DFT results

compound  space group  method  remark  net moment [μB per atom]
Tl2Si4O9  P63/m  r2SCAN meta-GGA  -  0.00
MnFe3BTe2Cl2  P3m1  r2SCAN meta-GGA  the magnetic order is undecided  0.17
Nd5CdTe4  I4/m  r2SCAN+rVV10  4f moments left out  0.00
Zr4AlC2  P63/mmc  r2SCAN meta-GGA  -  0.00
Rb2ZnSiTe2Se2  P-421m  r2SCAN+rVV10  -  0.00
Rb2NiSe2  Immm  r2SCAN meta-GGA  -  0.00
Ba8Y4Cu12O25  Cmmm  r2SCAN meta-GGA  -  0.00
Bi2Ge3Te6  C2/m  r2SCAN+D4  -  0.00
EuSc22HfTe12Se24  Pmm2  r2SCAN+rVV10  the magnetic order is undecided  0.12
Cu2NiAl  P4/mmm  r2SCAN meta-GGA  -  0.00
LiAg24Ca7F48  P1  r2SCAN meta-GGA  the magnetic order is undecided  0.09
HgInAs2  P-4m2  r2SCAN+rVV10  -  0.00